DFT results

Task: estimate the DFT (PBEsol) result for cubic double perovskite Sr2MnWO6 (remark: doubtful).
Answer: E_form -2.5 eV atom⁻¹

Task: estimate the DFT (PBEsol) result for MnCo3PbSn3 [R3].
Answer: E_form 0.2 eV atom⁻¹

Q: What does DFT-LDA give for hexagonal Mg1 Pt1 Y1 [P-62m]?
A: The E_form is -1.0 eV atom⁻¹.

Task: estimate the DFT (PBE) result for trigonal Al3 Ga3 P1 Sb5 [P3m1].
Answer: E_form -0.2 eV atom⁻¹

Task: estimate the DFT (PBE) result for IrNi2Cu2 [I4/mmm] (remark: doubtful: it includes the strain energy of another functional's geometry).
Answer: E_form 0.2 eV atom⁻¹

Experiment gives CuGaTe2 (I-42d) a formation enthalpy of -168.2 kJ/mol, or -0.4358 eV/atom.
Q: What does DFT (PBE) give for rhombohedral CuGaTe2 (copper gallium ditelluride) [R-3m]?
A: The E_form is -0.1 eV atom⁻¹.

Q: What does PET-OMat-S (machine-learned potential) give for L21 TaFe2Al?
A: The E_form is -0.4 eV atom⁻¹.

Task: estimate the MS2 result for Ta3Nb2Ru5 [P2/m] (remark: doubtful: it includes the strain energy of another functional's geometry).
Answer: E_form -0.3 eV atom⁻¹

Task: estimate the PBE+U result for Na3CoNiO4 [Cmcm].
Answer: E_form -1.4 eV atom⁻¹

Experiment gives MgTe (phase not stated) a formation enthalpy of -50 kcal/mol (298 K).
Q: What does PBE+D3 give for rock-salt magnesium telluride (initialized in the P3121 phase)?
A: The E_form is -0.9 eV atom⁻¹.

Task: estimate the PET-OMAD-S (machine-learned potential) result for cubic ordered GaP0.5As0.5 [P213].
Answer: E_form -0.2 eV atom⁻¹

Task: estimate the PBE+D3(BJ) result for a 2D sheet of Bi2Se3 (dibismuth triselenide).
Answer: E_form -0.3 eV atom⁻¹

Task: estimate the DFT (PBEsol) result for HfZrSe4 [R-3m].
Answer: E_form -1.1 eV atom⁻¹

Task: estimate the PET-OMat-S (machine-learned potential) result for orthorhombic Ni3 Ru3 Ti1 W1 [Pmm2].
Answer: E_form -0.2 eV atom⁻¹

Task: estimate the PBEsol+D3 result for trigonal As3 In6 N2 Sb1 [P3m1].
Answer: E_form 0.0 eV atom⁻¹

Q: What does DFT (PBEsol) give for monoclinic Se3 Ta2 [P21/m] (remark: doubtful: it includes the strain energy of another functional's geometry)?
A: The E_form is -0.8 eV atom⁻¹.